Compound	Space group	Case	Theory	Remark	Result
triclinic BaSi₇P₁₀	P1, triclinic	Al incorporated on the Si sublattice, 1a site (0.49, 0.64, 0.52), most favorable growth conditions for the defect	r²SCAN with HSE06 band edges	further charges may be stable	defect formation energy at the valence band maximum (q = -1) 1.23 eV
Sb2Te3	P-3m1	(01-13) surface, ending in Te over Sb, from the bulk band edges	r²SCAN+rVV10	-	CBM depth below vacuum 4.25 eV